{"formula": "AlZn2MgBa", "sg": "I-4m2", "case": "(101) face, a half-occupied layer of Ba termination above Al", "xc": "r2SCAN", "WF [eV]": 2.45}
{"formula": "FeZr5Sb3", "sg": "P63/mcm", "case": "(0001) face, Zr3Sb3 termination above Zr2Fe", "xc": "r2SCAN", "WF [eV]": 3.97}
{"formula": "Ru3Ta", "sg": "P-6m2", "case": "(10-11) face, Ru termination above Ta", "xc": "r2SCAN", "WF [eV]": 4.55}
{"formula": "PdMgLaGe2", "sg": "I-4m2", "case": "(001) face, a half-occupied layer of La termination above Ge", "xc": "r2SCAN", "WF [eV]": 2.58}
{"formula": "NiAs-type titanium arsenide", "sg": "P63/mmc", "case": "(10-11) face, a half-occupied layer of Ti termination above As", "xc": "r2SCAN", "WF [eV]": 3.18}
{"formula": "LaAsO", "sg": "P21/m", "case": "(001) face, As termination above As", "xc": "r2SCAN", "WF [eV]": 4.75}
{"formula": "GaPtAgO4", "sg": "Imma", "case": "(101) face, Ag termination above 3 O", "xc": "r2SCAN", "WF [eV]": 6.05}
{"formula": "Zr6CuTe2", "sg": "P-62m", "case": "(0001) surface, ending in Zr3Te2 over Zr3Cu", "xc": "r2SCAN", "WF [eV]": 3.40}
{"formula": "Ag3Mg4", "sg": "I4/mmm", "case": "(101) face, Mg termination above Mg, Mg and Mg", "xc": "r2SCAN", "WF [eV]": 3.50}
{"formula": "SnZrTe", "sg": "P4/nmm", "case": "(100) face, a half-occupied layer of SnZrTe termination above SnZrTe", "xc": "r2SCAN", "WF [eV]": 4.49}
{"formula": "RhNdSi2", "sg": "Cmcm", "case": "(010) face, a half-occupied layer of Si termination above Si", "xc": "r2SCAN", "WF [eV]": 5.30}
{"formula": "bcc calcium", "case": "(211) face, Ca termination above Ca", "xc": "r2SCAN", "WF [eV]": 2.80, "experiment": "Ca (Fm-3m): work function 2.8 eV (average of many determinations)"}